Simulation summary

| Compound | Space group | Functional | Density of states N(E) averaged over approximately E$_{F}$ ± 0.2 eV [states/eV per atom] |
|---|---|---|---|
| PdNb2Te6 | C2/m | r2SCAN+SOC | 0.282 |